Simulation summary

compound & symmetry & method & net magnetization [μB/atom] \\
\hline
ZrRuO4 & Pca21 & r2SCAN meta-GGA & 0.00 \\
Ga8C & P21/m & r2SCAN meta-GGA & 0.00 \\
Co$_6$BeSi$_{12}$ & C2/m & r2SCAN meta-GGA & 0.00 \\
Sr3WTe5 & I-4 & r2SCAN meta-GGA & 0.00 \\
Bi2PtO6 & P312 & r2SCAN+rVV10 & 0.00 \\
BaSrGa$_2$Se$_5$ & Pbca & r2SCAN+rVV10 & 0.00 \\
Ni5B3 & P-1 & r2SCAN meta-GGA & 0.00 \\
CuGa3O5 & P63mc & r2SCAN meta-GGA & 0.00 \\
RuV$_2$O$_6$ & Pbcn & r2SCAN+U & 0.00 \\
ZnFeOCl$_3$ & P2$_1$ & r2SCAN+U+rVV10 & 0.00 \\
ScAl$_3$O$_6$ & P2$_1$/c & r2SCAN meta-GGA & 0.00 \\
ZnGeN2 & P-4m2 & r2SCAN meta-GGA & 0.00 \\
HfCo$_2$Bi & Fm$\bar{3}$m & r2SCAN+rVV10 & 0.65 \\
TaOsIr & Ama2 & r2SCAN meta-GGA & 0.00 \\
W$_4$Si$_3$ & P6/mmm & r2SCAN meta-GGA & 0.00 \\
NiAl3SiN5 & P2221 & r2SCAN meta-GGA & 0.00 \\